First-principles data

Task: estimate the r2SCAN+rVV10 shifted to the HSE06 gap result for NbClF<sub>8</sub> in #54.
Answer: n (E ∥ a, λ = 589 nm) 1.65, index of refraction along b at a wavelength of 589 nm 1.57 and refractive index n<sub>c</sub> at 589 nm 1.67

Q: What does r2SCAN+rVV10 shifted to the HSE06 gap give for KYCdSe<sub>3</sub> in #63?
A: The n (E ∥ a, λ = 589 nm) is 2.53, the index of refraction along b at a wavelength of 589 nm is 2.41 and the refractive index n<sub>c</sub> at 589 nm is 2.55.

Q: What does r2SCAN shifted to the HSE06 gap with spin–orbit coupling give for WMo2Te6 in P3m1?
A: The refractive index at 589 nm (E ⊥ c) is 4.87 and the refractive index n<sub>c</sub> at 589 nm is 3.77.

Task: estimate the r2SCAN+rVV10 shifted to the HSE06 gap result for Ba<sub>3</sub>Sr<sub>3</sub>As<sub>4</sub>P<sub>2</sub> in #189.
Answer: refractive index at 589 nm (E ⊥ c) 2.91 and refractive index n<sub>c</sub> at 589 nm 4.00

Task: estimate the r2SCAN+U shifted to the HSE06 gap result for MgCr<sub>3</sub>(SO<sub>4</sub>)<sub>6</sub> in #146.
Answer: refractive index at 589 nm (E ⊥ c) 2.03 and refractive index n<sub>c</sub> at 589 nm 1.34

Q: What does r2SCAN shifted to the HSE06 gap give for YAuO<sub>2</sub> in #166?
A: The refractive index at 589 nm (E ⊥ c) is 2.41 and the refractive index n<sub>c</sub> at 589 nm is 2.22.

Q: What does r2SCAN+rVV10 shifted to the HSE06 gap give for Ca<sub>2</sub>SnSe<sub>4</sub> in #62?
A: The n (E ∥ a, λ = 589 nm) is 2.43, the index of refraction along b at a wavelength of 589 nm is 2.40 and the refractive index n<sub>c</sub> at 589 nm is 2.56.

Q: What does r2SCAN+rVV10 shifted to the HSE06 gap give for Rb<sub>3</sub>CeY<sub>2</sub>S<sub>6</sub> in #12?
A: The refractive index at 589 nm normal to the ab plane is 1.98, the index of refraction along b at a wavelength of 589 nm is 2.07 and the n (E ∥ a, λ = 589 nm) is 2.07.

Task: estimate the r2SCAN shifted to the HSE06 gap result for LiPbP<sub>3</sub>O<sub>9</sub> in #2.
Answer: refractive index at 589 nm for light polarized at 52° to a 1.71, refractive index at 589 nm for light polarized at 39° to a 1.73 and index of refraction at 589 nm along a principal axis tilted 47° from b 1.75

Task: estimate the r2SCAN+rVV10 shifted to the HSE06 gap result for K4Ac3NpS8 in R-3m.
Answer: refractive index at 589 nm (E ⊥ c) 2.30 and refractive index n<sub>c</sub> at 589 nm 2.07

Task: estimate the r2SCAN shifted to the HSE06 gap result for TlInF<sub>4</sub> in #15.
Answer: refractive index at 589 nm for light polarized at 44° to a 1.71, index of refraction along b at a wavelength of 589 nm 1.72 and refractive index n for 589 nm light polarised at 27° to the c axis 1.74

Task: estimate the r2SCAN shifted to the HSE06 gap result for NaLiTeS3 in P2_1/m.
Answer: refractive index at 589 nm for light polarized at 11° to a 3.15, refractive index n for 589 nm light polarised at 22° to the c axis 3.25 and index of refraction along b at a wavelength of 589 nm 4.13

Q: What does r2SCAN+U shifted to the HSE06 gap give for MnPt<sub>3</sub>O<sub>6</sub> in #65?
A: The n (E ∥ a, λ = 589 nm) is 3.23, the index of refraction along b at a wavelength of 589 nm is 3.36 and the refractive index n<sub>c</sub> at 589 nm is 2.67.

Task: estimate the r2SCAN shifted to the HSE06 gap result for InHfNbO<sub>6</sub> in #163.
Answer: refractive index at 589 nm (E ⊥ c) 2.23 and refractive index n<sub>c</sub> at 589 nm 2.08

Task: estimate the r2SCAN+rVV10 shifted to the HSE06 gap result for SbSiTe3 in R-3.
Answer: refractive index at 589 nm (E ⊥ c) 4.59 and refractive index n<sub>c</sub> at 589 nm 4.79

Task: estimate the r2SCAN+U shifted to the HSE06 gap result for GaVO3 in P21/m.
Answer: refractive index n for 589 nm light polarised at 5° to the c axis 1.95, index of refraction at 589 nm along a principal axis tilted 28° from b 2.03 and refractive index at 589 nm for light polarized at 29° to a 2.03